According to r2SCAN, paramontroseite VO2 (uniaxial strain ∥ [001]: -2%) has a longest O bond length in the first coordination shell of 2.080 angstrom and a mean strain normal to the load axis of 0.656 %.

At the MS1 level, rhombohedral InGeP (R3m, rhombohedral) shows an atomic volume of 22.9 Å³/atom.

At the SevenNet-l3i5+D3(BJ) (machine-learned potential) level, BaAgCuSe2 (Cmme) shows a frequency of the lowest Γ-point optical mode (negative values denote imaginary frequencies) of -27.63 cm^-1.

At the PBEsol level, tetragonal Na2Zn7Al (P-4m2, tetragonal) shows a calculated E_gap of 0.00 eV.

At the r2SCAN+rVV10 level, Zr4N2O5 (I4cm) (+2% biaxial strain in the (110) plane, other dimensions held) shows a calculated E_gap of 2.70 eV.

At the PET-MAD-S 1.6 (machine-learned potential) level, rhombohedral Sc2InS (R-3m, rhombohedral) (uniaxial strain ∥ [1-100]: -3%) shows a total energy per atom referenced to zero strain of 6.173 meV per atom and a stress along the uniaxial loading direction (positive for tension) of -3.196 GPa.

At the HSE06+BSE level, tetragonal CsKCa2Bi2 (P4mm, tetragonal) shows a median photon energy of the optical transitions of 2.830 eV.

At the vdW-DF-cx level, Pt2Si (I4/mmm) shows an elastic constant C13 of 182.4 GPa, an elastic constant C33 of 254.4 GPa, an elastic constant C44 of 58.32 GPa, a Voigt-Reuss-Hill Poisson ratio ν_VRH of 0.372, a longitudinal sound speed in the polycrystalline material of 4.517 km s⁻¹ and a transverse acoustic velocity v_T in polycrystalline form of 2.038 km s⁻¹.

At the PET-OMat-S (machine-learned potential) level, TaCo2Al5 (I4/mmm) (remark: without LO-TO splitting) shows a highest-frequency Γ mode without LO–TO splitting of 383 cm^-1.

According to r2SCAN, trigonal NbMoSi2C4 (P3m1, trigonal) (P3m1-type order, 20% pairs of dissimilar atoms) has a ρ of 5.100 g/cc, an average nearest-neighbour interatomic distance of 1.941 angstrom, a lattice parameter along the a axis of 3.174 angstrom and a lattice constant c of 21.88 angstrom.

At the r2SCAN level, orthorhombic AuS2TaO7 (Cmcm, orthorhombic) (remark: doubtful: it includes the strain energy of another functional's geometry) shows an enthalpy of formation of -1.51 eV atom⁻¹.

According to PBEsol, Mg2Zn2STe3 (R3m) has a directional harmonic mean hole mass ⟨1/m_h*⟩⁻¹ of 0.285 mₑ.

According to HSEsol, tetragonal Sc5Sb4Se (I4/m, tetragonal) has an atomic volume of 23.5 Å³/atom.

According to HSE06+D3, CO2 (Pa-3) (remark: doubtful) has a directional harmonic mean hole mass ⟨1/m_h*⟩⁻¹ of 5.124 mₑ.

According to HSE06, Mg2BeZn2Te5 (I-4m2) (-0.8% uniaxial strain along [110]) (remark: doubtful: the cell may not be fully relaxed) has an atomic volume of 29.2 Å³/atom.

At the PBEsol level, rhombohedral In4SbAs3Si4S4 (R3m, rhombohedral) shows an enthalpy of formation of -0.03 eV atom⁻¹.